Simulation summary

| crystal | symmetry | system | functional | computed band gap [eV] | lab value |
|---|---|---|---|---|---|
| ordered In0.5Al0.5N | P3m1 | -1.5% uniaxial strain along [0001] | PBE0@PBE | 2.81 | In0.5Al0.5N (alloy, wurtzite, P63mc): optical gap 2.56 eV (film, sputtered on sapphire, degenerate n-type 10^20-10^21 cm-3, Burstein-Moss shifted) |